{"compound": "trigonal LiTi3S6", "space_group": "#164", "system": "ε_biax = +3% in the (0001) plane", "method": "PBE+D3(BJ)", "strain normal to the (0001) plane [%]": -1.143}